formula & symmetry & system & method & DOS near EF (about ±0.4 eV) [states/eV per atom] \\
\hline
tetragonal Ir3Si & #140 & Zn_Si center, site fraction 1/8 & rev-vdW-DF2 & 0.694 \\
A15 Mo3Ge & Pm-3n & Cu substituting for Ge, 1 in 8 & PBEsol & 0.487 \\
hexagonal Ca5Sb3 & #193 & - & r2SCAN+SOC & 0.263 \\
rhombohedral La3Y5S8 & #166 & - & HSE06 & 0.418 \\